Calculated properties

Calculations on Sr2MgBiP (Cmc21) with r2SCAN+rVV10 yield a heat of formation of -1.07 eV/atom.